First-principles data

Formula, Space group, Case, Theory, Remark, Result
PdNiCu4, -, "thin film exposing the (110) face, ~9 Å thick, outermost Cu replaced by Zn", r²SCAN, -, electron work function 4.61 eV
Cs2CuBrCl6, #139, "Se_Br, 1 of 4 replaced", HSE06, doubtful, computed energy separation between the highest filled and lowest empty states 0.000 eV
Ca2SnS4, #55, -, GGA-PBEsol, -, formation energy -1.43 eV atom⁻¹
CdHgS2, #156, "(11-20) surface, 6.2 Å slab", GGA-PBEsol, -, electron affinity χ 4.26 eV
beta-SO3, P21/c, "Pt substituting for S, 12.5% Pt", mTASK, -, net spin magnetisation per cell 1.997 μ_B; highest spin moment of any atom 0.642 μ_B
stibnite antimony trisulfide, #62, "Ge_Sb (3-fold site), 1 of 16 replaced", HSE06+D3(BJ), -, computed energy separation between the highest filled and lowest empty states 0.914 eV; net spin magnetisation per cell 1 μ_B; highest spin moment of any atom 0.266 μ_B
PtInF6, #2, "neutral Vac_F (site 2 of 3), 32-site supercell", r²SCAN, -, mean radial shift ⟨Δr⟩ of the defect's first neighbours (negative if inward) -0.396 angstrom; maximum host-atom displacement 0.795 angstrom
HfCu3, #59, -, r²SCAN, -, density of electronic states g(E) within roughly 0.4 eV on either side of the Fermi level 0.435 states/eV per atom
InGaAl2Sb4, Amm2, "neutral Sb vacancy (site 2 of 6), 32-atom cell, from the pure elements", r2SCAN+D4, -, E_f 3.19 eV
Mg2Au, #62, "neutral Au_Mg (site 1 of 2), 24-site supercell", r²SCAN, -, mean radial shift ⟨Δr⟩ of the defect's first neighbours (negative if inward) -0.037 angstrom; maximum host-atom displacement 0.265 angstrom
Cr3Si4, #139, "(110) surface, 10.7 Å slab", LDA, -, electron work function 4.71 eV
MgO3, #41, -, HSE06+BSE, -, E_B of the lowest-lying direct exciton 2.703 eV; BSE refractive index at 589 nm 1.759
Nb4Pd4Si3Ge, #6, -, r²SCAN, -, average distance from Si to its 9 nearest neighbors 2.598 angstrom; average distance from Ge to its 9 nearest neighbors 2.637 angstrom
YZnPS, -, 2D sheet, LDA, -, valence band maximum below the vacuum level 6.29 eV
Y3ScAl2N6, #12, -, MACE-MPA-0 (machine-learned potential), -, bulk elastic modulus 150 GPa
IrIn2BiO8, #65, "(010) surface, 6.9 Å slab", optB88-vdW, not the ground state, density of electronic states g(E) within roughly 0.2 eV on either side of the Fermi level 0.233 states/eV per atom; DOS spin polarization near E_F 36.24 %; highest spin moment of any atom 0.843 μ_B
Au3Ag5, #119, -, EAM (force field), without LO-TO splitting, highest optical phonon frequency at Γ 169 cm-1
SbAt3, #148, "2D sheet, thickness 1 layer", optB88-vdW, -, CBM effective mass 0.28 m0
Sn2Se3, R-3c, "(0001) surface, 13.0 Å film", r²SCAN, -, surface formation energy 0.01 J/m²
tricopper silicide, #221, "(111) surface, 4.2 Å slab", LDA, -, density of electronic states g(E) within roughly 0.2 eV on either side of the Fermi level 0.448 states/eV per atom
MoIr2Rh, #63, "Ni_Rh, 1 of 8 replaced", r²SCAN, -, density of electronic states g(E) within roughly 0.4 eV on either side of the Fermi level 0.705 states/eV per atom
Cd2SSe, #156, -, HSE06@PBE, -, computed smallest direct gap 1.540 eV
Hf3IrAl3Si2, #189, "(10-10) surface, 5.7 Å slab", HSE06, -, computed E_g 0.00 eV
KPtO6I, #149, "(11-20) surface, 7.8 Å slab", MS-PBEl, -, computed smallest direct gap 1.088 eV
MoRh2Al, #123, "(110) surface, 7.9 Å slab", r2SCAN+D3(BJ)+SOC, -, electron work function 4.68 eV
KRuPb2O6, P21/c, -, GGA-PBEsol, -, bulk elastic modulus 64 GPa
magnesium orthovanadate, #64, "P_O (site 1 of 3), 1 of 16 replaced", GGA-PBEsol, -, net spin magnetisation per cell 1 μ_B; highest spin moment of any atom 0.353 μ_B
Co3Al, #225, "(110) surface, 4.0 Å slab", PBEsol+SOC, -, electron work function 4.81 eV
TiTa2Nb5C4, #156, "Sc_Ti, 1 of 4 replaced", GGA-PBEsol, -, density of electronic states g(E) within roughly 0.4 eV on either side of the Fermi level 0.576 states/eV per atom
YPd2Ga, -, "thin film exposing the (100) face, ~7 Å thick, outermost Ga replaced by Al", HISS, -, computed E_g 0.00 eV
calcium orthovanadate, #12, "Ir_Ca (site 1 of 2), 1 of 12 replaced", GGA-PBEsol, doubtful: the cell's symmetry or starting geometry may have kept it from a lower structure, ΔE_sub 8.53 eV
MnIr2Co, I-4m2, "(100) surface, 5.5 Å film", GGA-PBEsol, doubtful, surface formation energy 3.16 J/m²